formula  system  theory  remark  change in the interlayer electrostatic potential offset (mean over MoS2 atoms minus mean over polar-layer atoms) [V]
vertical stack of monolayer MoS2 (top) and polar monolayer CuBiP2S6 (bottom)  (2×2)/(1×1) heterostructure, polar layer lattice-matched by strain, upon switching its polarization from away from to toward MoS2  rev-vdW-DF2 with spin-orbit coupling  not checked against measurements  0.259